formula & space group & case & method & result \\
\hline
F$_{6}$Tl$_{2}$V & Fm$\bar{3}$m & +1.6% [111] uniaxial strain & DFT-r2SCAN & magnetization M 0.1 μB per atom \\
Co$_{2}$Si$_{3}$V & P$\bar{4}$m2 & - & PET-OMat-S (machine-learned potential) & atomic volume 13 Å³ per atom \\